Simulation summary

Li2CuTeS3I in #8, +2% biaxial strain in the (010) plane, other dimensions held by DFT-PBE -> hole mass (harmonic mean over directions) 0.756 m_e, energy relative to the unstrained cell 2.708 meV/atom
sodium lithium chromium fluoride NaLiCr2F8 in #71, +2.4% biaxial strain in the (100) plane by DFT-HSE06 -> largest spin moment on one atom 2.405 μB